{"formula": "RhB", "sg": "P63/mmc", "case": "(0001) surface, ending in half a plane of Rh over B", "xc": "DFT (r2SCAN)", "change in distance of the outermost Rh atoms from the slab midplane on relaxation [Å]": -0.20}
{"formula": "Nb2TiC3(131) surface", "sg": "C2/m", "case": "Nb2TiC3 termination above Nb2TiC3", "xc": "DFT (r2SCAN)", "change in distance of the outermost C atoms from the slab midplane on relaxation [Å]": 0.02, "change in distance of the outermost Nb atoms from the slab midplane on relaxation [Å]": -0.13, "change in distance of the outermost Ti atoms from the slab midplane on relaxation [Å]": -0.13}
{"formula": "double perovskite FeCoLa2O6(10-11) surface", "sg": "R-3", "case": "a half-occupied layer of Co termination above O", "xc": "r2SCAN+U", "change in distance of the outermost Co atoms from the slab midplane on relaxation [Å]": -0.33}
{"formula": "Ag2Na(100) surface", "sg": "Fd-3m", "case": "a half-occupied layer of Ag termination above Na", "xc": "DFT (r2SCAN)", "change in distance of the outermost Ag atoms from the slab midplane on relaxation [Å]": -0.11}
{"formula": "orthorhombic ZnSiN2", "sg": "Pna21", "case": "(100) surface, ending in N over ZnSi, N and N", "xc": "DFT (r2SCAN)", "change in distance of the outermost N atoms from the slab midplane on relaxation [Å]": -0.02}
{"formula": "YAgSe2", "sg": "P-421m", "case": "(100) surface, ending in Se over YAg", "xc": "DFT (r2SCAN)", "change in distance of the outermost Se atoms from the slab midplane on relaxation [Å]": 0.18}
{"formula": "Gd3ONSe2(100) surface", "sg": "C2/m", "case": "Se termination above Gd", "xc": "DFT (r2SCAN)", "change in distance of the outermost Se atoms from the slab midplane on relaxation [Å]": -0.16}
{"formula": "NiFeO5P(010) surface", "sg": "Pnma", "case": "a half-occupied layer of Ni termination above O", "xc": "r2SCAN+U", "change in distance of the outermost Ni atoms from the slab midplane on relaxation [Å]": -0.44}